Simulation summary

When polar orthorhombic (Pca21) HfO₂ with Lu on 6.25% of the cation sites and compensating vacancies on 1.56% of the O sites (film orientation (111), biaxial strain +2%, alloy model: one Hf₃₀Lu₂O₆₃ SQS, domain state: single, tensor axes: 1 = long axis, 3 = P direction from the fluorite reference) is calculated with PBEsol (remark: not checked against measurements), the piezoelectric constant d33,f of a clamped film (along its normal) is 0.27 pm/V. We ran r²SCAN on calcium- and silicon-codoped wurtzite GaN, with 16.7% and 16.7% of cation sites occupied, respectively ((0001) film, εxx = εyy = 0%, single SQS cell (Ga₃₂Ca₈Si₈N₄₈), single ferroelectric domain) (remark: the same calculation in r2SCAN+rVV10 missed its lab check) and found that its piezoelectric constant d33,f of a clamped film (along its normal) is 2.07 pm/V.